ScY2AlN4 (space group Cmmm) by DFT (LDA) → G_H 125.9 GPa, isotropic Young's modulus in the Voigt–Reuss–Hill (VRH) scheme 309.7 GPa, Poisson's ratio ν_H in the Hill approximation 0.229, polycrystalline longitudinal sound velocity 8.280 km s⁻¹, transverse sound velocity v_t of the polycrystalline aggregate 4.907 km s⁻¹
RbN2 (space group I4/mmm) by MACE-MPA-0 (machine-learned potential) → G_H 7.19 GPa, isotropic Young's modulus in the Voigt–Reuss–Hill (VRH) scheme 19.13 GPa, elastic stiffness c11 28.89 GPa, elastic stiffness c12 15.07 GPa, elastic stiffness c13 3.41 GPa, elastic stiffness c33 72.91 GPa
SrPb3Se4 (space group Pm-3m) by DFT (PBEsol) → G_H 27.30 GPa, isotropic Young's modulus in the Voigt–Reuss–Hill (VRH) scheme 69.55 GPa, ω_max(Γ) of the simulation cell 158.0 cm⁻¹, Poisson's ratio ν_H in the Hill approximation 0.274, polycrystalline longitudinal sound velocity 3.442 km s⁻¹, transverse sound velocity v_t of the polycrystalline aggregate 1.921 km s⁻¹
TaMo2Pt (space group P4_2/mmc) by EAM (force field) → G_H 93.29 GPa, isotropic Young's modulus in the Voigt–Reuss–Hill (VRH) scheme 248.2 GPa, elastic stiffness c11 395.9 GPa, elastic stiffness c12 153.1 GPa, elastic stiffness c13 161.9 GPa, elastic stiffness c33 453.4 GPa